Crystal  Space group  Case  Functional  Remark  Fraction of the adsorbate-free film's ballistic conductance along the same lattice direction
NbP  I41md  unsupported 1.09-nm-thick nanosheet with (112) faces, made, thickness: 10 atomic layers, non-equivalent faces, top termination: Nb, top-side adsorbate: O (ordered, 3.4 atoms/nm²), T = 300 K, J ∥ [11-1]  PBEsol on rescaled r2SCAN geometries  not checked against measurements; for the clean film: functionals differ widely on its moments  0.959